Relaxed structures from a DFT study of the reaction CO* → C* + O* on Al-terminated γ-TiAl(110) precovered with 13.9 N per nm²

They can include metastable forms and reference structures, such as a clean host or a free molecule. Learned potentials proposed many of the starting structures, and made any amorphous part.

A slab (Al48N19Ti36), relaxed in rev-vdW-DF2 with the first 48 atoms held:
103
Lattice="12.1905 0 0 -4.0635 11.2331 0 0 0 25" pbc="T T F"
Al 0 1.404 6
Al 4.064 1.404 6
Al 8.127 1.404 6
Al 0 4.212 6
Al 4.064 4.212 6
Al 8.127 4.212 6
Al 0 7.021 6
Al 4.064 7.021 6
Al 8.127 7.021 6
Al 0 9.829 6
Al 4.064 9.829 6
Al 8.127 9.829 6
Ti 2.032 0 7.404
Ti 6.095 0 7.404
Ti 10.159 0 7.404
Ti 2.032 2.808 7.404
Ti 6.095 2.808 7.404
Ti 10.159 2.808 7.404
Ti -2.032 5.617 7.404
Ti 2.032 5.617 7.404
Ti 6.095 5.617 7.404
Ti -2.032 8.425 7.404
Ti 2.032 8.425 7.404
Ti 6.095 8.425 7.404
Al 0 1.404 8.808
Al 4.064 1.404 8.808
Al 8.127 1.404 8.808
Al 0 4.212 8.808
Al 4.064 4.212 8.808
Al 8.127 4.212 8.808
Al 0 7.021 8.808
Al 4.064 7.021 8.808
Al 8.127 7.021 8.808
Al 0 9.829 8.808
Al 4.064 9.829 8.808
Al 8.127 9.829 8.808
Ti 2.032 0 10.212
Ti 6.095 0 10.212
Ti 10.159 0 10.212
Ti 2.032 2.808 10.212
Ti 6.095 2.808 10.212
Ti 10.159 2.808 10.212
Ti -2.032 5.617 10.212
Ti 2.032 5.617 10.212
Ti 6.095 5.617 10.212
Ti -2.032 8.425 10.212
Ti 2.032 8.425 10.212
Ti 6.095 8.425 10.212
Al -0.062 1.402 11.531
Al 4.137 4.108 11.483
Al 8.092 6.991 11.546
Al 4.183 7.089 11.514
Al 0.048 9.927 11.486
Al 4.103 9.895 11.534
Al 4.054 1.365 11.559
Al 8.079 1.427 11.659
Al 0.005 4.228 11.715
Al -0.122 6.955 11.725
Al 8.149 4.147 11.752
N 2.074 4.168 11.775
N 2.134 7.064 11.786
Al 8.021 9.743 11.771
Ti 6.078 5.586 12.85
Ti 10.239 0.14 13.043
Ti 2.137 11.062 13.019
Ti 5.781 2.679 13.203
Ti 2.729 5.614 13.162
Ti 1.643 8.419 13.245
Ti 2.398 2.829 13.355
N 4.481 6.679 13.411
N 3.719 9.632 13.409
Ti -1.304 8.863 13.472
N 7.09 9.686 13.647
N 0.4 10.028 13.558
N -0.033 7.267 13.676
Ti 5.334 8.556 13.678
Ti 10.688 3.046 13.834
Al 0.673 0.849 13.911
Al 8.351 6.438 14.071
Ti 3.39 0.391 14.161
N 9.721 1.499 14.347
N 9.479 4.711 14.421
N 0.436 2.628 14.476
N -2.336 10.569 14.47
Al 7.926 1.231 14.614
Al 7.663 4.161 14.725
Ti -1.282 6.123 14.708
N -2.667 7.717 14.702
Al 8.558 9.286 14.664
N 3.954 2.307 14.764
N 6.793 5.811 14.88
N 6.806 2.642 15.139
Al 0.946 4.285 15.058
Al 3.804 4.109 15.235
Al 5.07 6.437 15.321
Al 1.299 6.839 15.253
Al 3.494 9.368 15.359
N 2.772 11.146 15.434
N 4.991 8.299 15.529
Al 5.48 1.424 15.565
N 1.834 8.539 15.552
Al 1.04 10.182 15.568
N 0.05 5.637 15.939
